formula & space group & system & functional & remark & result \\
\hline
clean (0001) surface of hexagonal La$_2$O$_3$ & - & C atom (in C5H7O2; bonded to O and 2 C; one of 2 alike) of reacted acetylacetone (enol) (split into C5H7O2 (on La) and H (on O)), adsorbed at a surface density of 0.83 × 10¹⁴ per cm² & r²SCAN ΔSCF on r²SCAN+rVV10 geometries & not checked against measurements; other products may be lower & initial-state part of the C 1s shift (relative to C bonded to O and 2 C in gaseous Hacac, C-O 1.25 Å, C-C 1.43 to 1.50 Å) 0.24 eV \\
tetragonal moly disilicide (MoSi$_2$) & I4/mmm & manganese-for-molybdenum substitution & PBEsol on r²SCAN geometries & not checked against measurements; may not be converged with the cell's size & dissolution energy of Mn with elemental bulk Mn and Mo as reference states 0.84 eV \\
cubic ordered In$_{0.25}$Al$_{0.75}$As & P-43m & molybdenum interstitial defect, ordered phase of the alloy & r²SCAN with HSE06 band edges & a lower state may be missing; a further charge may be stable; a charge may not be stable & max. stable charge state q 3 e \\
rhombohedral lanthanum aluminum oxide & - & nitrogen-for-oxygen substitution next to a calcium-for-lanthanum substitution, most stable geometry for each charge state & hybrid DFT (HSE06) & rough, as the host's stress is far from linear; the supercell may bias an open shell's anisotropy; depends on the cell's size; it may have changed its form; not checked against measurements & CTL (+3/+2) from the valence band edge at +1% strain, [100] uniaxial loading, most favourable orientation 1.217 eV \\
amorphous In-Zn oxide (In:Zn = 5:1) & - & Zn atom (bonded to 4 O; 3.71 Å from the defect) at interstitial H (charge -1; as a hydroxyl; nearest metals In at 2.6 Å, In at 2.7 Å, In at 2.7 Å, In at 3.0 Å and In at 3.1 Å) & HSE06 on r²SCAN geometries & such values missed their lab check; a learned potential made the glass; it may ionize in a larger cell; metals trap two of the electrons, and in HSE06 such forms are almost never as stable as charge +1; includes a lasting rearrangement of the glass & ⁶⁷Zn NMR quadrupolar coupling parameter C_Q -14.9 MHz \\
Sn-alloyed polar Pca2₁ HfO$_2$ with Sn on 6.25% of cation sites & - & film constrained in plane to the (111) net of the polar phase, biaxially strained by -2%, own lowest-energy orientation, alloy modeled by one Hf$_{30}$Sn$_2$O$_{64}$ SQS & DFT (r2SCAN) & not checked against measurements & ΔE vs. polar Pca21 film -0.5 meV per formula unit \\
adsorbate-free W(110) & - & O atom (bonded to 3 W of the surface) of the adsorbed product of the step OH* → O* + H* (earlier: OH is adsorbed alone), adsorbed at a surface density of 0.88 × 10¹⁴ per cm² & r²SCAN on r²SCAN+rVV10 geometries & the product may have lower forms & Q$_{Bader}$ of O (ground state) -1.15 e; Bader atomic charge q(O) in the core-hole final state, hole charge counted -0.78 e; Bader electron gain ΔN of the adsorbate in response to core ionization (overestimates the transferred charge) 0.63 \\
amorphous phase of In-Ga-Zn-O with 2:3:1 cation stoichiometry & - & O atom (bonded to 1 In, 2 Ga and 1 Zn; to 1 In and 2 Ga without the defect; 2.62 Å from the defect) at interstitial H (charge -1; as H on metal; nearest metals Ga at 1.7 Å, Zn at 1.8 Å, Ga at 2.7 Å, Ga at 3.1 Å and In at 3.2 Å) & DFT (r2SCAN) & such values missed their lab check; a learned potential made the glass; usually not the lowest form at this charge & oxygen-17 quadrupolar coupling C_Q 4.26 MHz; asymmetry η$_Q$ of the quadrupole coupling tensor 0.87 \\
α-cristobalite SiO2(101) with 4.9 single silanols per nm² & - & reaction O-Fe(C5H5)* + HCOOH → O-Fe(O2CH)* + CpH (co-reactant's ligand exchange; following O-H* + FeCp2 → O-Fe(C5H5)* + CpH; the grafted Fe is bonded to one O and one OH of the surface), 1.63 nm² cell & r²SCAN+rVV10 & - & change in activation energy on including ZPE, with the adsorbed state as the initial state -0.14 eV; zero-point correction to E$_{TS}$, with the separated reactants as the zero of energy -0.10 eV; ZPE contribution to the adsorption energy of the precursor state before reaction 0.04 eV; ZPE contribution to the overall reaction energy, with reactants and products both at infinite separation -0.03 eV \\
wurtzite gallium mononitride & - & tin-for-gallium substitution next to a manganese-for-gallium substitution, +1 charge state, S = 2, near-C1 symmetry & PBEsol on HSE06 geometries & - & total spin-up minus spin-down population of the Ga atoms 0.14 electrons; total spin-up minus spin-down population of the Mn atoms 3.54 electrons; total spin-up minus spin-down population of the N atoms 0.30 electrons; total spin-up minus spin-down population of the Sn atoms 0.01 electrons \\
O vacancy near the SiO$_2$ interface on the polar faces of 4H-SiC (model 3) & - & interface 2, 4H-SiC (000-1) (C face)/amorphous SiO$_2$, d = 5.2 Å into the SiO$_2$, site bonded to 2 Si atoms & hybrid DFT (HSE06) & one site in one model & spin-only total magnetic moment of the supercell, charge state +2 0.00 Bohr magnetons; closest Si–Si distance across the vacancy at charge +2 4.89 Å \\
La- and H-doped o-Hf$_{0.5}$Zr$_{0.5}$O$_2$ (Pca2₁), La on 6.25% of cation sites and H on 3.12% of anion sites & - & relaxed lattice parameters and positions (zero stress), one Hf$_{15}$Zr$_{15}$La$_2$O$_{62}$H$_2$ SQS, no configurational averaging & r²SCAN+rVV10 & - & mean static dielectric constant at fixed strain 23.2; ε$_a$ at fixed strain (static, long axis) 20.2; ε$_b$ at fixed strain (static) 24.4; polar-axis (c) static dielectric constant, strain-clamped 24.8 \\
amorphous phase of In-Ga-Zn-O with 1:2:1 cation stoichiometry & - & O atom (bonded to 3 Ga and 1 Zn; to 3 Ga without the defect; 3.24 Å from the defect) at an O vacancy (charge 0; the missing O was bonded to 1 In and 2 Ga; nearest metals Ga at 1.6 Å, In at 1.9 Å, Ga at 2.4 Å, Zn at 2.8 Å and In at 3.6 Å) & HSE06 on r²SCAN geometries & such values missed their lab check; a learned potential made the glass & oxygen-17 quadrupolar coupling C_Q 4.92 MHz \\
zinc-blende gallium(III) antimonide & - & antimony-site vacancy, spin-polarized, total moment 0 μB at charge state +1 and 1 μB at charge state 0 & HSE06 + one-dimensional multiphonon theory & one charge is never the lowest (negative U); the carrier changes its orbital on the way; one vibration describes it poorly; other routes probably dominate; such values missed their lab check badly, and real capture can be far faster & direct nonradiative multiphonon electron capture cross section at room temperature, initial charge state +1 4.1e-15 cm²; direct nonradiative multiphonon electron capture cross section at T = 150 K, initial charge state +1 6e-15 cm²; direct nonradiative multiphonon electron capture cross section at T = 450 K, initial charge state +1 2.9e-15 cm²; electron capture coefficient C$_n$ at room temperature by direct multiphonon capture, initial charge state +1 2.5e-07 cm³/s; activation energy of the electron capture cross-section near 300 K, charge state +1 -0.02 eV \\
trigonal Ni-Al compound Ni$_2$Al$_3$ & P-3m1 & bound Br–vacancy pair, with the vacancy on the Ni site,, Br neighboring 7 Al, incl. Ni vacancy formation, μ_Br from HBr with H$_2$ as product, μ_Ni from pure Ni & r²SCAN+rVV10 on rescaled r²SCAN geometries & not checked against measurements & heat of solution without zero-point correction 4.36 eV; energy of solution corrected for zero-point vibrations using r2SCAN frequencies 4.36 eV \\
monoclinic hafnium dioxide & P2$_1$/c & oxygen-site vacancy next to a zirconium-for-hafnium substitution, charge -1, spin 1/2, on the O site with 4 Hf at a mean 2.20 Å, about C1 symmetry, nucleus: Hf with 6 O at 2.05 to 2.25 Å, 3.36 Å from the atom with the most spin & hybrid DFT (HSE06) & hardly checked against measurements for such a metal; the orbital term is left out, and may be large; the isotropic part lacks core polarization & ¹⁷⁷Hf HFC principal value A$_{ii}$ (lowest in magnitude) 33.6 MHz; ¹⁷⁷Hf HFC principal value A$_{ii}$ (second largest in magnitude) 36.1 MHz; ¹⁷⁷Hf A-tensor eigenvalue of largest magnitude 47.3 MHz \\
diamond cubic Si & Fd-3m & Pt on Si's site next to interstitial O, net spin 0 μB at charge 0 and 1 μB at charge -1 & hybrid DFT (HSE06) & - & ΔQ (0/-1) 1.59 amu^½ Å; maximum displacement of any atom between the q = 0 and q = -1 geometries 0.10 Å \\
wurtzite AlN & P63mc & Cr on Al's site, charge -2, spin 5/2, about C3v symmetry, nucleus: Al with 4 N at 1.82 to 1.92 Å, 3.0 Å from the atom with the most spin, mean of 3 alike & PBEsol on HSE06 geometries & the isotropic part lacks core polarization & a$_{iso}$(²⁷Al) 2.61 MHz; ²⁷Al dipolar hyperfine coupling b (A$_∥$ = a$_{iso}$ + 2b) 0.52 MHz \\
amorphous Ga-Zn oxide (Ga:Zn = 1:1) & - & O atom (bonded to 1 Ga and 2 Zn; 1.77 Å from the defect) at interstitial H (charge +1; as a hydroxyl; nearest metals Zn at 2.3 Å, Zn at 2.3 Å, Ga at 2.4 Å, Zn at 2.5 Å and Ga at 3.0 Å) & DFT (r2SCAN) & not checked against measurements; a learned potential made the glass; without the cell's charged background, about 0.2 eV higher per unit of positive charge; with the core hole its sign may differ & O 1s BE shift (initial state only) vs. mean O BE of the defect-free film 0.37 eV; O 1s binding energy shift without final-state effects, relative to the same atom in the absence of the defect 0.84 eV \\
NbB2 & P6/mmm & added Rh atom, having taken the site of one B, which it pushed off & DFT (r2SCAN) & - & Rh magnetic moment 0 Bohr magnetons; relaxation volume 23.0 Å^3; nearest Rh–B separation 1.99 Å \\
bare Mo(110) substrate & - & ordered monolayer of the phosphonic acid C11H26NO3P (R-PO(OH)2 → RPO3H* + ½ H2, R = 11-aminoundecyl), surface density 4.77 molecules per nm², 1 in each cell & r²SCAN+rVV10 on rev-vdW-DF2 geometries & not checked against measurements & energy change per molecule on reaction of the gas with the uncoated surface (negative if energy is released) -4.06 eV; bare-substrate work function 4.76 eV \\
Si$_{0.5}$Ge$_{0.5}$(100)(2×1) with one Cl per dimer atom & - & etch step (*Ge)(*Si)(*SiCl)GeCl + Cl(g) → (*Ge)(*SiCl)GeCl2 + *Si• (Cl• breaking the Ge-Si back bond, from the Ge side), at a site where one Ge atom starts bonded to Cl at 2.16, Si at 2.41, Si at 2.47, Ge at 2.44 Å, 1.22 nm² cell & HSE06-D3(BJ)//r²SCAN+rVV10 with a ωB97M-V cluster correction & not checked against measurements; its electronic state is in doubt; one random arrangement of the alloy; other bonds change too; without the halogen atom's spin-orbit coupling & product energy with respect to the separated reactants -1.11 eV \\
Se-doped InN (P63mc, 6.25% of N sites substituted, 2.0×10²¹ cm⁻³) & - & without spin-orbit coupling, periodic arrangement of neutral dopant atoms, undoped bulk r2SCAN cell dimensions & TASK on r²SCAN geometries & not checked against measurements & VBM shift upon doping, with host-core alignment -0.061 eV; spectral weight retained by the valence band edge 93 %; VBM weight on Se 3.0 %; host-core-aligned shift of the conduction band minimum (CBM) with doping -0.113 eV; remaining spectral weight at the bottom of the conduction band 93 %; Se character of the CBM 1.4 % \\
elemental ruthenium (Ru) & P6$_3$/mmc & ordered alloy with yttrium at a site fraction x = 1/16 on the ruthenium sublattice, cell formula Ru$_{15}$Y, SG P-6m2, charge 0 & DFT (r2SCAN) & - & average lattice parameter a referred to the host unit cell 2.737 Å; average lattice parameter c referred to the host unit cell 4.352 Å \\
O at the N site near the Al$_{0.25}$Ga$_{0.75}$N(0001) interface with Al$_2$O$_3$ on top & - & at a depth of 3.6 Å in Al$_{0.25}$Ga$_{0.75}$N, measured from interface 1 between its Ga face (0001) and Al$_2$O$_3$ & TASK & one site in one model; one charge is only metastable; the same calculation in HSE06 missed its lab check & thermodynamic charge transition level ε(+1/0) referenced to the Al$_{0.25}$Ga$_{0.75}$N valence band maximum 3.91 eV \\
adsorbate-free Cu(111) & - & surface Cu atom (bonded to H and 9 Cu, and to B of the adsorbate; 0.1 Å above the adsorbate-free surface's top heavy atom) beside the adsorbed product of the step BH3 → BH2* + H*, adsorbed at a surface density of 1.14 × 10¹⁴ per cm² & PBEsol ΔSCF on r²SCAN+rVV10 geometries & its lab check passed, but had no case like this; the product may have lower forms & Cu 2p3/2 core-level binding energy relative to E$_F$ (calibrated against one experimental peak) 933.04 eV; XPS chemical shift of Cu 2p3/2 from the substrate component 0.23 eV \\
bare InP(110) & - & etch step *InF + F2(g) → *InF-F + F (on 1 P), where F is shared with In (F2 splitting its F-F bond; once the site has reacted with 1 F2), 1.47 nm² cell & RPBE//r²SCAN+rVV10 & not checked against measurements & E$_{ads}$ of the reactant prior to reaction (more negative = stronger binding) -0.02 eV; product energy with respect to the separated reactants -5.17 eV \\
zinc-blende boron nitride & - & magnesium-for-boron substitution next to a carbon-for-nitrogen substitution, charge 0, C3v symmetry, atom: the defect's C, with 3 B and 1 Mg as neighbours & DFT (r2SCAN) & - & highest single-atom vibrational wavenumber with all other atoms frozen 938 cm-1; Einstein wavenumber along the intermediate principal axis (all other atoms fixed) 919 cm-1; lowest vibrational wavenumber from the single-atom partial Hessian (all other atoms frozen) 888 cm-1 \\
ScCp3 adsorbed on Sc/Si-terminated ScSi(010) (axes c < a < b) & - & - & detailed balance with unit sticking on r²SCAN+rVV10//rev-vdW-DF2 & the same calculation in rev-vdW-DF2 missed its lab check on binding energies; an adsorbate's ring lies on the surface, and has nearly left its metal & base-10 logarithm of the desorption rate constant in s⁻¹ at 200 °C -2.9; base-10 logarithm of the desorption rate constant in s⁻¹ at 300 °C 0.7; base-10 logarithm of the desorption rate constant in s⁻¹ at 400 °C 3.3 \\
H⁺ release from aqueous [Mn(CH$_2$N$_5$)(H$_2$O)$_5$]⁺ to form dissolved [Mn(CH$_2$N$_5$)(OH)(H$_2$O)$_4$] & - & ligand, in any protonation state: 5-aminotetrazolate & LC-ωPBE-D3(BJ)/SMD//B3LYP-D4 with no outer waters and a literature proton hydration energy & the same calculation in ωB97M-V/SMD missed its lab check; the method's mean absolute error on like measurements is 4.1 log units & acid dissociation constant (pKa) at 25 °C 14.6 \\
ordered Hf$_{0.5}$Zr$_{0.5}$O$_2$ & Pc & oxygen self-interstitial next to a silicon-for-hafnium substitution, polar orthorhombic phase, Hf and Zr in alternate (001) planes, charge +2, at a 4-fold site of O, C1 symmetry, local vibrational mode: the 2nd highest of 5 & DFT (r2SCAN) & its lab check passed, but had no case like this & change in harmonic wavenumber when the defect's silicon-28 atom is replaced by silicon-30 -12.1 cm-1; ¹⁶O → ¹⁸O isotope shift of the harmonic frequency for an O atom 1.63 Å from the defect Si atom -17.7 cm-1 \\
the gas-phase ligand exchange MoO2F2 + SiH2I2 → MoO2FI + SiH2FI & - & - & CCSD(T)//ωB97X-D3(BJ) & not checked against measurements; its basis overbinds saddles with such heavy atoms, so the barrier is probably too low & enthalpy of the singlet transition state relative to the separated reactants at 298 K 28.0 kJ mol⁻¹ \\